Simulation summary

We ran rev-vdW-DF2 on NbSn2Se3Te3 (P3m1) and found that its energy of formation is -0.3 eV per atom.
When Ba3Ni (Cmmm) is calculated with PBEsol, the energy of formation is 0.1 eV per atom.
We ran PET-OMat-S (machine-learned potential) on MgVN2 (P63/mmc) and found that its energy of formation is -1.0 eV per atom.
When Co7Cu5 (P3m1) is calculated with PBEsol, the energy of formation is 0.1 eV per atom.
When Ni2Ag7 (I4/mmm) (initially I4/mmm) is calculated with PET-OMat-S (machine-learned potential), the energy of formation is 0.1 eV per atom.
When Ir2CoSi4 (C2/m) is calculated with r²SCAN, the energy of formation is -0.5 eV per atom.
When ordered YSc0.5Ga0.5N2 (C2) is calculated with HSE06, the energy of formation is -1.4 eV per atom.
When TaZrSTe3 (P3m1) is calculated with LDA (remark: doubtful: it includes the strain energy of another functional's geometry), the energy of formation is -0.7 eV per atom.
We ran LDA on Al4NiPt4Ru (Amm2) (remark: doubtful: it includes the strain energy of another functional's geometry) and found that its energy of formation is -0.6 eV per atom.
When LiCaSb2 (I4/mmm) is calculated with PBEsol, the energy of formation is -0.6 eV per atom.
We ran PBEsol on BaCa2Al2Ga2 (R-3m) and found that its energy of formation is -0.3 eV per atom.
When Ti8Rh (I4/mmm) is calculated with PBEsol, the energy of formation is -0.2 eV per atom.
We ran SevenNet-l3i5 (machine-learned potential) on ordered Sn0.5Ge0.5Se (P4/mmm) and found that its energy of formation is -0.3 eV per atom.
We ran rev-vdW-DF2 on SnHf3Se7Te (P3m1) and found that its energy of formation is -1.0 eV per atom.
When Mg3Hg3S2Te4 (P3m1) is calculated with r²SCAN, the energy of formation is -0.7 eV per atom.
We ran r²SCAN on In2Cu2NiAuZr2 (P-4m2) and found that its energy of formation is -0.4 eV per atom.
We ran LDA on ordered Mg0.5Cd0.125Hg0.125Zn0.25Se (Pm) (remark: doubtful: it includes the strain energy of another functional's geometry) and found that its energy of formation is -0.8 eV per atom.
We ran r²SCAN+rVV10 on TaNiSr2O6 (Fm-3m) (moments aligned ferromagnetically) (remark: doubtful: it includes the strain energy of another functional's geometry) and found that its energy of formation is -2.8 eV per atom.
When Sn4TaS10 (P-3m1) is calculated with r²SCAN+rVV10 (remark: doubtful: it includes the strain energy of another functional's geometry), the energy of formation is -0.7 eV per atom.
When In3PAsSb (Pm) is calculated with PET-MAD-S 1.6+D3(BJ) (machine-learned potential), the energy of formation is -0.3 eV per atom.
We ran vdW-DF-cx on Ir3P2 (P-4m2) (remark: doubtful: it includes the strain energy of another functional's geometry) and found that its energy of formation is -0.3 eV per atom.
When YZnSbO (P4/nmm) is calculated with MACE-MPA-0 (machine-learned potential), the energy of formation is -1.7 eV per atom.
We ran RPA@r²SCAN on Al2NiRu2 (I4mm) and found that its energy of formation is -0.4 eV per atom.
We ran optB88-vdW on PdPt2Se6 (P-31m) (P-31m atomic arrangement with 33% mixed pairs) (remark: doubtful: it includes the strain energy of another functional's geometry) and found that its energy of formation is -0.3 eV per atom.
We ran r²SCAN+D3(BJ) on C10H8As3O6Nb (C2) and found that its energy of formation is -0.2 eV per atom.
When MnFe2Sn3 (Cmmm) is calculated with TM (remark: doubtful: it includes the strain energy of another functional's geometry), the energy of formation is 0.0 eV per atom.
When BaLi2SiSe4 (I-42m) is calculated with MACE-MPA-0 (machine-learned potential), the energy of formation is -1.2 eV per atom.
We ran PBEsol+D3(BJ) on CuAlO2 (Pna21) (remark: doubtful: it includes the strain energy of another functional's geometry) and found that its energy of formation is -1.8 eV per atom.
We ran LDA on ZnAgSeH (R-3m) and found that its energy of formation is 0.0 eV per atom.
We ran PBEsol on Ag5Ni3 (P2/m) and found that its energy of formation is 0.2 eV per atom.
We ran rev-vdW-DF2 on SnPbSe2 (Amm2) and found that its energy of formation is -0.5 eV per atom.
When Hf2Ba3S7 (I4/mmm) is calculated with PBEsol, the energy of formation is -2.0 eV per atom.